Calculated properties

the gas-phase ligand exchange SiBr4 + AlH3 → SiHBr3 + AlH2Br by ωB97M-V//ωB97X-D3(BJ) → Eckart tunneling coefficient of the highest-lying transition state at 100 °C 1, Eckart tunneling coefficient of the highest-lying transition state at 200 °C 1, Eckart tunneling coefficient of the highest-lying transition state at 300 °C 1, Eckart tunneling coefficient of the highest-lying transition state at 400 °C 1
fcc Cu(111) / bcc W(110) junction, layers listed bottom to top, 10:8 commensurate supercell, up to 1.2% strain, close-packed directions misaligned by 6° between successive crystals by r²SCAN (remark: an idealized interface) → interface distance d_int between the bottom Cu and top W slabs 2.24 angstrom, shortest Cu–W distance across the interface between the lower Cu and upper W slabs 2.62 angstrom
pseudomorphic V on Ti(0001) by PBEsol (remark: the same calculation in r2SCAN+rVV10 missed its lab check on wetting; the program warned about an electronic state; the slab's magnetism may be an artefact; a layer relaxed to another structure in this method) → first-layer binding energy per atom with respect to isolated gas-phase atoms (positive if bound) 5.38 eV
the product complex of the gas-phase reaction CoCp(CO)2 + SiH(NH2)3 → CoH(CO)2 + Si(NH2)3(cyclo[CHCHCHCHCH]), singlet; second reactant: a molecular model of a hydride on nitride; surface modeled: silicon nitride by PBE0-D3(BJ)//ωB97X-D3(BJ) (ωB97X-V for some structures) (remark: not checked against measurements) → H − H(separated reactants) at 298 K 44.3 kJ/mol
4H-SiC in P6_3mc, hexagonal, vacancy-oxygen pair (V_Si–O_C), 4H polytype, charge -1, spin 1/2, on the hexagonal site of C and the quasi-cubic site of Si, about C1 symmetry, nucleus: O with 3 Si at 1.83 Å, part of the defect, 3.52 Å from the atom with the most spin by HSE06 → smallest-magnitude principal value of the ¹⁷O hyperfine tensor 0.49 MHz, ¹⁷O A-tensor eigenvalue of intermediate magnitude 0.52 MHz, principal component of A(¹⁷O) with the largest absolute value -1.08 MHz, core contribution to the ¹⁷O Fermi contact term 0.25 MHz
a single Fe adatom on Mo(110) by PBEsol (remark: the same calculation in r2SCAN+rVV10 missed its lab check on barriers) → activation energy for adatom hopping along the easiest direction 0.462 eV
the reaction Si2H6* + F* → SiH3SiH2* + HF* on Si-terminated NbSi2(10-12) by harmonic transition-state theory on RPBE//rev-vdW-DF2 → log10 of the site-normalized forward rate constant in s⁻¹ at unit coverages, 200 °C -0.6, log10 of the site-normalized forward rate constant in s⁻¹ at unit coverages, 300 °C 1.9, log10 of the site-normalized forward rate constant in s⁻¹ at unit coverages, 400 °C 3.7, log10 of the reverse rate constant in s⁻¹ at 300 °C, per site at unit coverages 5.2
unpassivated silicon (100) in the p(2×2) tilted-dimer structure, S atom (in FS; bonded to F, and to Si of the surface) of reacted SF4 (split into FS (on Si) and 3 × F (on Si)), 0.85 nm⁻² coverage by r2SCAN on r2SCAN+rVV10 geometries (remark: other products may be lower) → ground-state partial charge on S from Bader analysis -0.05 e
fluorinated monoclinic HfO2(001), with 7.6 bridging F per nm², recoil ejection of F from the surface, kick along the outward normal to the F atom, which has 2 F-Hf bonds to the surface and is outermost, 1.06 nm² cell at 0 K, one trajectory after a recoil of 8.735 eV by r2SCAN molecular dynamics (remark: the fragment may still share charge with the slab where its flight was stopped) → E_kin,⊥ of the F atom at 5.84 fs 7.67 eV, E_kin,⊥ of the F atom at 12.28 fs 5.93 eV, E_kin,⊥ of the F atom at 18.36 fs 4.67 eV, E_kin,⊥ of the F atom at 26.66 fs 3.56 eV, E_kin,⊥ of the F atom at 36.08 fs 2.80 eV, E_kin,⊥ of the F atom at 44.72 fs 2.43 eV
HfMo2 in P6_3/mmc, hexagonal, relaxed using the r2SCAN functional by LAK + Boltzmann transport with a constant mean free path (remark: not checked against measurements) → three-axis average of the transverse orbital MR at a field-mean free path product of 100 T nm 2.0 %, three-axis average of the transverse orbital MR at a field-mean free path product of 1000 T nm 45 %, longitudinal orbital magnetoresistance Δρ/ρ at Bℓ = 100 T nm, averaged over three axes 0.56 %, longitudinal orbital magnetoresistance Δρ/ρ at Bℓ = 1000 T nm, averaged over three axes 6.5 %
Ge vacancy near the interface of coherently strained Si0.5Ge0.5 on a Si(001) substrate, z = 7.8 Å into Si0.5Ge0.5, with z = 0 at interface 1, site surrounded by 2 Ge and 2 Si nearest neighbours by HSE06 (remark: one site in one model; a nearby site is lower; a lower state of another sort isn't counted; this method missed its lab check; includes rebonding) → defect level above the Si0.5Ge0.5 VBM for a change of charge from -1 to -2 with atoms frozen in the initial-state geometry 0.73 eV, E_relax after vertical transition (-1 → -2) 0.27 eV, defect level above the Si0.5Ge0.5 VBM for a change of charge from -2 to -1 with atoms frozen in the initial-state geometry 0.25 eV, E_relax after vertical transition (-2 → -1) 0.22 eV, configuration-coordinate difference ΔQ between the -1 and -2 charge states 8.0 amu^½ Å
splitting of adsorbed SiBrCl into adsorbed SiCl and one bromine adatom on the silicon-terminated (210) face of TiSi (axis lengths b < c < a) by rev-vdW-DF2 (remark: this method missed its lab check) → activation barrier relative to the adsorbed reactant 0.12 eV